DFT results

G0W0+BSE predicts that Ca3SiO5 (space group P-43m, no. 215) has a refractive index at λ = 589 nm from the Bethe–Salpeter equation of 1.829. When Ca3SiO5 (alite) is measured, the refractive index is 1.718 (at 589 nm).